trigonal TiCr3S6 [P-31c]
functional: DFT-r2SCAN
net magnetization: 0.0 Bohr magnetons per atom

cubic TiO2 [Pm-3m]
functional: r2SCAN+rVV10
E_f: -3.3 eV atom⁻¹
measured: TiO2 (rutile, P42/mnm): formation enthalpy = -944 kJ/mol (298 K)

Sc2Te3 [R-3m]
functional: r2SCAN+rVV10
net magnetization: 0.0 Bohr magnetons per atom

tetragonal Fe3Pb4O8Cl [P4/mbm]
functional: r2SCAN+U
ρ_calc: 8.15 g/cc
energy relative to competing phases: 8 meV per atom
measured: Fe3Pb4O8Cl (hematophanite, P4/mmm): density = 7.7 g/cm³

rhombohedral BeCuTe2 [R3m]
functional: r2SCAN, from the Fermi surface
mean plasma frequency: 3.63 eV

rhombohedral Ti2HfPdS6(0001) surface [R-3]
functional: DFT-r2SCAN
F adsorption energy (r2SCAN): 0.84 eV

hexagonal CuCaP [P6_3/mmc]
functional: DFT-r2SCAN
ρ_calc: 4.08 g/cc
energy relative to competing phases: -133 meV per atom
cohesive energy per atom: 4.13 eV atom⁻¹

orthorhombic Be4SrO5 [Pmn2_1]
functional: DFT-r2SCAN
average volume per atom: 11 Å³/atom

trigonal TcK2O3F3 [P3m1]
functional: r2SCAN+rVV10
net magnetization: 0.0 Bohr magnetons per atom

tetragonal BeTcTi2(103) surface [P4/mmm]
functional: DFT-r2SCAN
E_surf: 2.6 J m⁻²

orthorhombic Ir3Ga2PdO12 [Cmmm]
functional: DFT-r2SCAN
modulus of rigidity (G): 104 GPa
E: 273 GPa

In7Ga16ReN24 [Pm]
functional: DFT-HSE06
ρ_calc: 6.75 g/cc
energy relative to competing phases: 118 meV per atom

Ni2CrTh4N7 [Immm]
functional: r2SCAN+rVV10
largest local moment: 2.10 μB
magnetic polarization J: 0.01 T
absolute value of the spin polarization at E_F: 0.00 %
energy of the lowest non-ferromagnetic order relative to the ferromagnetic state: -92 meV per magnetic atom

monoclinic Th3GaIn2CsTe3(001) surface [C2/m]
functional: r2SCAN+rVV10
E_surf: 0.3 J m⁻²

rhombohedral Sc5Tl3O12 [R3], temperature: 1600
functional: PET-MAD, by classical dynamics
average coefficient of linear thermal expansion between 300 K and 1600 K from MD simulations using a universal machine-learning potential: 12.1 ppm/K

KSr2Ir6Ge2Si2As2 [I4/mmm]
functional: DFT-r2SCAN
average volume per atom: 20 Å³/atom